Computed values

formula	space group	method	result
ordered Hf0.5Ti0.5In	P4/mmm	r2SCAN	plasma frequency 3.44 eV; rms Fermi velocity 4.32 ×10⁵ m/s; resistivity times mean free path 20.0 ×10⁻¹⁶ Ω m²; lowest plasma frequency 2.53 eV; highest plasma frequency 3.82 eV; resistivity times mean free path along best axis 16.4 ×10⁻¹⁶ Ω m²
L12 Pt3Cu	Pm-3m	r2SCAN	colour CIELAB (L*) 89; colour CIELAB (a*) -2; colour CIELAB (b*) 5; colour CIELAB (C*) 5
CsIrO6Te	Imma	r2SCAN	sizes of spin moments (with spin-orbit coupling, Ir) 0.59 μB
O8Rb3V3	P-3m1	r2SCAN+U shifted to the HSE06 gap	onset of direct absorption at 1 per μm 2.97 eV; calculated onset above band gap 0.13 eV; onset of direct absorption at 10 per μm 3.74 eV; direct absorption at 589 nm 0.00 per μm; efficiency of an ideal solar cell 0.5 μm thick by direct absorption 3.0 %